Simulation summary

Q: What does DFT (PBEsol) give for stannite Cu2HgSnSe4 [#121] (+1.5% uniaxial strain along [110]) (remark: without LO-TO splitting)?
A: The top optical phonon is 222 cm⁻¹.